LDA on r²SCAN+rVV10 geometries run on substrate-free TiO2 film (tetragonal rutile, P42/mnm) with (101) orientation and 6 layers of cations, 2×1 cell, with 2 HF taken up on each face per 50 Å² cell (remark: not checked against measurements; these methods wrongly put other TiO2 phases below rutile) finished: energy relative to the bulk rutile (P42/mnm) phase and free HF at 0 K = -4.0 meV per cation